DFT (r2SCAN) gives orthorhombic Nb2MnIr5 (#38) a volume of 14.8 Å³/atom.
DFT (r2SCAN) predicts that Mn6AlGe (P4/mmm) has an electrons per atom (filled shells, Ge 4p) of 3.4 and a band centre from the Fermi level (filled shells, Ge 4p) of -3.98 eV.
DFT (r2SCAN) predicts that Mg6CuZn (I4/mmm) has a colour CIELAB (L*) of 95, a colour CIELAB (a*) of 0.00, a colour CIELAB (b*) of -1 and a colour CIELAB (C*) of 1.
DFT (r2SCAN) predicts that SrY2Mg (P4mm) has a plasma frequency of 1.67 eV, a rms Fermi velocity of 1.96 ×10⁵ m/s, a resistivity times mean free path of 38.0 ×10⁻¹⁶ Ω m², a lowest plasma frequency of 0.95 eV, a highest plasma frequency of 1.93 eV and a resistivity times mean free path along best axis of 29.5 ×10⁻¹⁶ Ω m².
DFT (r2SCAN) predicts that orthorhombic CsMgPuF6 (#74) has a volume of 16.9 Å³/atom.
DFT (r2SCAN) predicts that rhombohedral BaHfS3 (#167) has a density of 5.54 g/cm³.
hybrid DFT (HSE06) predicts that K3PdIn3O8 (R-3m) has a theoretical band gap of 3.10 eV.
r²SCAN+rVV10 gives orthorhombic ordered CuGe0.5Si0.5Te2 (#42) an interband ε2 (3 eV) of 13 and an interband ε2 (5 eV) of 8.8.
DFT (r2SCAN) gives Sc2Mg3Zr (P4/mmm) a site moments (Sc) of 0.10 μB and a site moments (Zr) of -0.07 μB.
DFT (r2SCAN) gives tetragonal MoFePt6 (#123) a resistivity times mean free path along worst axis of 20.8 ×10⁻¹⁶ Ω m².
DFT (r2SCAN) predicts that orthorhombic Ca2VN3 (#64) has an energy of formation of -1.41 eV/atom.
DFT (r2SCAN) predicts that tetragonal Sc5CSe4 (#87) has a theoretical band gap of 0.00 eV.